DFT results

According to PBEsol, BaInSb (space group Cmc21, orthorhombic) (remark: doubtful) has a static k value of 19.

According to PBEsol, Ag4S5Se3Si2Zn2 (space group P1, triclinic) has a static k value of 10.

At the PBEsol level, CaSF6 (space group C2) shows a static k value of 8.

At the PBEsol level, Cs2TiF4Cl2 (space group C2/m) (-1.6% biaxial strain in the (001) plane) shows a static k value of 6.